The Frank partial at the edge of a vacancy-type faulted loop in Ge [Fd3̄m] (Burgers vector 1/3⟨111⟩, line along ⟨110⟩, fault plane (111), core structure: 5/7 ring, with every atom fourfold, dipole array with cores 17 Å apart) was studied in dielectric-dependent r²SCAN hybrid on r²SCAN geometries (remark: the same calculation in HSE06 missed its lab check; the cell has little or no gap, so it may not be converged; an electronic state is unsure), where its highest occupied level relative to the bulk VBM (bulk band gap 0.59 eV) equals 0.05 eV and its lowest unoccupied state above the bulk valence band maximum, for a bulk band gap of 0.59 eV equals 0.15 eV.

Within dielectric-dependent r²SCAN hybrid on r²SCAN geometries, the 90° partial dislocation of Shockley type in SiC [F4̄3m] (Burgers vector 1/6⟨112⟩, line along ⟨110⟩, glide plane (111), core structure: glide set, with the double-period reconstruction, dipole array with cores 15 Å apart) (remark: the same calculation in HSE06 missed its lab check) is found to have a topmost filled level over both cores, measured from the top of the bulk valence band, at a bulk gap of 2.6 eV of 0.56 eV and an E_LUMO − E_VBM(bulk), lowest over both cores (bulk Eg = 2.6 eV) of 2.66 eV.

The undissociated screw dislocation in ZnTe [F4̄3m] (b = 1/2⟨110⟩, line direction ⟨110⟩, lowest-energy core found, periodic dislocation dipole, core separation 21 Å) was studied in DFT (r2SCAN) (remark: the same calculation in HSE06 missed its lab check), where its highest occupied level relative to the bulk VBM (bulk band gap 1.8 eV) equals 0.12 eV and its lowest unoccupied state above the bulk valence band maximum, for a bulk band gap of 1.8 eV equals 1.68 eV.

Within dielectric-dependent r²SCAN hybrid on r²SCAN geometries, the 90° partial dislocation of Shockley type in BN [F4̄3m] (b = 1/6⟨112⟩, ξ ∥ ⟨110⟩, (111) glide plane, most favourable core geometry identified, periodic array of dipoles with cores spaced 12 Å) (remark: the same calculation in HSE06 missed its lab check) is found to have a topmost filled level over both cores, measured from the top of the bulk valence band, at a bulk gap of 6.68 eV of 1.87 eV and an E_LUMO − E_VBM(bulk), lowest over both cores (bulk Eg = 6.68 eV) of 4.13 eV.

Within dielectric-dependent r²SCAN hybrid on r²SCAN geometries, the non-dissociated 60° dislocation in BAs [F4̄3m] (Burgers vector 1/2⟨110⟩, line along ⟨110⟩, glide plane (111), core structure: glide set, with a 5/7 ring and a single period, dipole array with cores 17 Å apart) (remark: the same calculation in HSE06 missed its lab check; the cell has little or no gap, so it may not be converged; an electronic state is unsure; bands overlap or are partly filled) is found to have a topmost filled level over both cores, measured from the top of the bulk valence band, at a bulk gap of 1.9 eV of 0.71 eV and an E_LUMO − E_VBM(bulk), lowest over both cores (bulk Eg = 1.9 eV) of 0.71 eV.

The c-type threading dislocation in GaN [P6₃mc] (Burgers vector [0001], line along [0001], core structure: double 6 ring, with bonds between like atoms, dipole array with cores 19 Å apart) was studied in HSE06 on r²SCAN geometries (remark: this method missed its lab check), where its highest occupied level relative to the bulk VBM (bulk band gap 3.21 eV) equals 1.24 eV and its lowest unoccupied state above the bulk valence band maximum, for a bulk band gap of 3.21 eV equals 3.06 eV.

Within DFT (r2SCAN), the (a+c)-type threading dislocation in InN [P6₃mc] (1/3⟨11-23⟩(11̄00) slip system, dislocation line along [0001], lowest-energy core configuration found, dipole supercell with cores 19 Å apart) (remark: the same calculation in HSE06 missed its lab check; the cell has little or no gap, so it may not be converged) is found to have a topmost filled level over both cores, measured from the top of the bulk valence band, at a bulk gap of 0.08 eV of 0.28 eV and an E_LUMO − E_VBM(bulk), lowest over both cores (bulk Eg = 0.08 eV) of 0.31 eV.

Within HSE06 on r²SCAN geometries, the (a+c)-type threading dislocation in ZnO [P6₃mc] (1/3⟨11-23⟩(11̄00) slip system, dislocation line along [0001], lowest-energy core configuration found, dipole supercell with cores 17 Å apart) (remark: this method missed its lab check) is found to have a topmost filled level over both cores, measured from the top of the bulk valence band, at a bulk gap of 2.54 eV of 0.14 eV and an E_LUMO − E_VBM(bulk), lowest over both cores (bulk Eg = 2.54 eV) of 2.45 eV.

The non-dissociated 60° dislocation in ZnSe [F4̄3m] (b = 1/2⟨110⟩, ξ ∥ ⟨110⟩, (111) glide plane, most favourable core geometry identified, periodic array of dipoles with cores spaced 19 Å) was studied in dielectric-dependent r²SCAN hybrid on r²SCAN geometries (remark: the same calculation in HSE06 missed its lab check; the cell has little or no gap, so it may not be converged), where its topmost filled level over both cores, measured from the top of the bulk valence band, at a bulk gap of 2.83 eV equals 0.53 eV and its E_LUMO − E_VBM(bulk), lowest over both cores (bulk Eg = 2.83 eV) equals 0.82 eV.

The 90° partial dislocation of Shockley type in C [Fd3̄m] (Burgers vector 1/6⟨112⟩, line along ⟨110⟩, glide plane (111), core structure: glide set, with the double-period reconstruction, dipole array with cores 12 Å apart) was studied in dielectric-dependent r²SCAN hybrid on r²SCAN geometries (remark: the same calculation in HSE06 missed its lab check), where its highest occupied level relative to the bulk VBM (bulk band gap 5.59 eV) equals 0.00 eV and its lowest unoccupied state above the bulk valence band maximum, for a bulk band gap of 5.59 eV equals 5.10 eV.

Within DFT (r2SCAN), the 30° partial dislocation of Shockley type in AlP [F4̄3m] (Burgers vector 1/6⟨112⟩, line along ⟨110⟩, glide plane (111), core structure: glide set, with its core atoms paired along the line, dipole array with cores 19 Å apart) (remark: the same calculation in HSE06 missed its lab check) is found to have a topmost filled level over both cores, measured from the top of the bulk valence band, at a bulk gap of 1.92 eV of 1.04 eV and an E_LUMO − E_VBM(bulk), lowest over both cores (bulk Eg = 1.92 eV) of 1.85 eV.

Within HSE06 on r²SCAN geometries, the 90° partial dislocation of Shockley type in GaAs [F4̄3m] (Burgers vector 1/6⟨112⟩, line along ⟨110⟩, glide plane (111), core structure: glide set, with the single-period reconstruction, dipole array with cores 20 Å apart) (remark: this method missed its lab check; the cell has little or no gap, so it may not be converged; bands overlap or are partly filled) is found to have a topmost filled level over both cores, measured from the top of the bulk valence band, at a bulk gap of 1.36 eV of 0.39 eV and an E_LUMO − E_VBM(bulk), lowest over both cores (bulk Eg = 1.36 eV) of 0.39 eV.

The 90° Shockley partial in ZnS [F-43m] (Burgers vector 1/6⟨112⟩, line along ⟨110⟩, glide plane (111), core structure: glide set, unreconstructed, dipole array with cores 18 Å apart) was studied in HSE06 on r²SCAN geometries (remark: this method missed its lab check), where its topmost filled level over both cores, measured from the top of the bulk valence band, at a bulk gap of 3.38 eV equals 1.72 eV and its E_LUMO − E_VBM(bulk), lowest over both cores (bulk Eg = 3.38 eV) equals 2.74 eV.

The threading screw (c-type) dislocation in AlN [P63mc] (Burgers vector [0001], line along [0001], core structure: double 6 ring, with bonds between like atoms, dipole array with cores 19 Å apart) was studied in DFT (r2SCAN) (remark: the same calculation in HSE06 missed its lab check), where its highest occupied level relative to the bulk VBM (bulk band gap 4.91 eV) equals 2.75 eV and its lowest unoccupied state above the bulk valence band maximum, for a bulk band gap of 4.91 eV equals 4.59 eV.

The 30° partial dislocation of Shockley type in CdTe [F4̄3m] (Burgers vector 1/6⟨112⟩, line along ⟨110⟩, glide plane (111), core structure: glide set, unreconstructed, dipole array with cores 22 Å apart) was studied in DFT (r2SCAN) (remark: the same calculation in HSE06 missed its lab check), where its topmost filled level over both cores, measured from the top of the bulk valence band, at a bulk gap of 1.17 eV equals 0.36 eV and its E_LUMO − E_VBM(bulk), lowest over both cores (bulk Eg = 1.17 eV) equals 1.12 eV.

Within DFT (r2SCAN), the non-dissociated 60° dislocation in AlSb [F4̄3m] (Burgers vector 1/2⟨110⟩, line along ⟨110⟩, glide plane (111), core structure: glide set, with a 5/7 ring and a single period, dipole array with cores 21 Å apart) (remark: the same calculation in HSE06 missed its lab check) is found to have a topmost filled level over both cores, measured from the top of the bulk valence band, at a bulk gap of 1.52 eV of 0.23 eV and an E_LUMO − E_VBM(bulk), lowest over both cores (bulk Eg = 1.52 eV) of 0.94 eV.

Within HSE06 on r²SCAN geometries, the 30° partial dislocation of Shockley type in BP [F4̄3m] (Burgers vector 1/6⟨112⟩, line along ⟨110⟩, glide plane (111), core structure: glide set, with its core atoms paired along the line, dipole array with cores 15 Å apart) (remark: this method missed its lab check) is found to have a topmost filled level over both cores, measured from the top of the bulk valence band, at a bulk gap of 1.96 eV of 0.16 eV and an E_LUMO − E_VBM(bulk), lowest over both cores (bulk Eg = 1.96 eV) of 1.69 eV.

Within DFT (r2SCAN), the perfect screw dislocation in GaP [F-43m] (Burgers vector 1/2⟨110⟩, line along ⟨110⟩, core structure: shuffle set, in the middle of a six-membered ring, dipole array with cores 19 Å apart) (remark: the same calculation in HSE06 missed its lab check) is found to have a highest occupied level relative to the bulk VBM (bulk band gap 1.85 eV) of 0.19 eV and a lowest unoccupied state above the bulk valence band maximum, for a bulk band gap of 1.85 eV of 1.26 eV.